r2SCAN predicts that SmBiV2O8 (space group I-4) (remark: 4f levels left out) has a calculated band gap of 2.86 eV.
r2SCAN gives trigonal GaGeP (space group P3m1) a formation energy of -0.31 eV per atom.
r2SCAN predicts that BaPbBiTaO6 (space group R3) has a formation energy of -2.34 eV per atom.
r2SCAN predicts that rhombohedral Mg₂Ho₃Si₂P₂ (space group R3̄m) has a formation energy of -0.98 eV per atom.